Computed values

BaTlBi [No. 156] / HSE06 / calculated band gap: 0.8 eV
Ta<sub>5</sub>V<sub>7</sub>O<sub>24</sub> [No. 6] / r²SCAN+U (remark: the magnetic order is undecided) / largest atomic moment: 1.53 μB / magnetisation: 0.00 T / lead of parallel spins over the best other order: 0.0 meV per magnetic atom
Y2Zn17 [R-3m], (10-11) surface / r2SCAN / work function: 4.1 eV
magnesium antimonate [No. 136], temperature: 300 / Boltzmann equation in PET-MAD, on a structure that the potential relaxed and DFT didn't / mean lattice thermal conductivity at 300 K by the Boltzmann equation in a learned potential: 27.45 W/(m K) / lattice thermal conductivity in its best direction at 300 K by the Boltzmann equation in a learned potential: 30.04 W/(m K) / lattice thermal conductivity in its worst direction at 300 K by the Boltzmann equation in a learned potential: 26.16 W/(m K) / ratio of the best direction's lattice thermal conductivity to the worst's at 300 K by the Boltzmann equation in a learned potential: 1.15 / mean lattice thermal conductivity with one isotope of each element at 300 K by the Boltzmann equation in a learned potential: 27.82 W/(m K) / mean width of the phonons, as a share of their frequency, at 300 K by the Boltzmann equation in a learned potential: 0.75 %
ordered Ga<sub>0.25</sub>Al<sub>0.75</sub>As [No. 121] / r2SCAN / density: 4.09 g/cm³ / energy above competing phases: 3 meV/atom / cohesive energy: 3.72 eV/atom
PbBi2 [P-3m1] / r²SCAN+rVV10 / energy of formation: 0.1 eV/atom
Mn<sub>5</sub>Ti<sub>3</sub>GeO<sub>18</sub> [No. 8] / r2SCAN / energy of formation: -2.4 eV/atom
GeNbOBr<sub>5</sub> [No. 8] / r2SCAN / net moment: 0.0 μB/atom
NaBaCdBi [No. 216] / HSE06 / calculated least direct gap: 0.66 eV
SrPa2B2O8 [R-3m] / r²SCAN+rVV10 / calculated band gap: 0.4 eV
Hf4CN3 [R-3m] / r2SCAN / density: 13.47 g/cm³ / energy above competing phases: 39 meV/atom / cohesive energy: 7.63 eV/atom / states at Fermi level: 0.24 per eV per atom
Y<sub>2</sub>Zr<sub>3</sub>O<sub>9</sub> [No. 2] / HSE06 / calculated band gap: 5.3 eV
titanium dioxide [No. 59] / B3LYP / net moment: 0.0 μB/atom
CaBe<sub>3</sub>O<sub>4</sub> [No. 190] / r2SCAN / energy of formation: -3.0 eV/atom
ZnPdO<sub>3</sub> [No. 148] / r²SCAN+rVV10 / volume: 10 Å³/atom
Pt<sub>3</sub>AgIn<sub>6</sub> [No. 164] / PBEsol / net moment: 0.0 μB/atom
GaAlP2 [P63mc] / r2SCAN / bulk modulus: 89 GPa
TiGeO4 [Cmmm] / HSE06 / lattice thermal conductivity along a at 300 K by the Boltzmann equation in HSE06: 14.15 W/(m K) / lattice thermal conductivity along b at 300 K by the Boltzmann equation in HSE06: 16.13 W/(m K) / lattice thermal conductivity along c at 300 K by the Boltzmann equation in HSE06: 26.87 W/(m K) / free path beyond which half of the heat is carried at 300 K by the Boltzmann equation in HSE06: 25.2 nm / mean lattice thermal conductivity with one isotope of each element at 300 K by the Boltzmann equation in HSE06: 19.34 W/(m K) / share of the heat-carrying phonons' scattering that is by four-phonon collisions at 300 K by the Boltzmann equation in HSE06: 6.8 %
CuAu-ordered InAlAs2 [P-4m2], (100) surface / r²SCAN+rVV10 / surface energy: 0.8 J/m2
InGeAsSe [R3m] / r²SCAN+rVV10 / bulk modulus: 32 GPa
scandium(III) telluride [No. 12], start: HSE06 / G0W0 from HSE06 with spin-orbit coupling / margin of the class by G0W0: 0.67 eV / inversion energy by G0W0 (negative if inverted): 0.67 eV
AgCuZnSiTe4 [I-4], temperature: 300 / Boltzmann equation in PET-MAD, on a structure that the potential relaxed and DFT didn't / mean lattice thermal conductivity at 300 K by the Boltzmann equation in a learned potential: 3.78 W/(m K) / lattice thermal conductivity in its best direction at 300 K by the Boltzmann equation in a learned potential: 3.99 W/(m K) / lattice thermal conductivity in its worst direction at 300 K by the Boltzmann equation in a learned potential: 3.36 W/(m K) / ratio of the best direction's lattice thermal conductivity to the worst's at 300 K by the Boltzmann equation in a learned potential: 1.19 / mean lattice thermal conductivity with one isotope of each element at 300 K by the Boltzmann equation in a learned potential: 3.84 W/(m K) / mean width of the phonons, as a share of their frequency, at 300 K by the Boltzmann equation in a learned potential: 1.51 %
BeGaAsTe [No. 160] / r²SCAN+rVV10 / volume: 22 Å³/atom
MnCoP<sub>4</sub> [No. 18] / r2SCAN / energy of formation: -0.4 eV/atom
Sc3GeS2 [Immm] / r2SCAN / bulk modulus: 94 GPa
Lu<sub>4</sub>Cu<sub>3</sub>ZnSn<sub>4</sub> [No. 215] / r2SCAN / phonon-limited resistivity at 300 K: 18 μΩ cm
zirconium vanadate [No. 15] / a fit to the RPA's screening (on r²SCAN's bands) / inverse range of the screening: 1.12 Å⁻¹
Ga2Te3 [Imm2] / r²SCAN+rVV10 with independent particles and HSE06's gap, at long wavelengths / long-wave birefringence by independent particles: 0.094 / long-wave refractive index by independent particles: 3.05
AgZnGeTe<sub>3</sub> [No. 14] / r2SCAN / energy of formation: -0.2 eV/atom
(171)-oriented Mg<sub>5</sub>Hf<sub>9</sub>N<sub>14</sub> surface [No. 12] / r2SCAN / surface energy: 1.4 J/m2
HfBr2 [P63/mmc] / HSE06+D3 / energy of formation: -1.3 eV/atom
CuNb<sub>2</sub>HSe<sub>2</sub>S<sub>2</sub> [No. 51] / r2SCAN / calculated Kane energy of the transition across the least direct gap: 0.00 eV